Computed values

With r2SCAN meta-GGA, we obtain for B1 ErAs a L* (CIELAB colour) of 66, a CIELAB red-green coordinate a* of 2, a CIE b* of 1 and a metric chroma C*_ab of 2.
Calculations on Sr2AlGe (Amm2) with r2SCAN meta-GGA yield a L* (CIELAB colour) of 70, a CIELAB red-green coordinate a* of 7, a CIE b* of -3 and a metric chroma C*_ab of 8.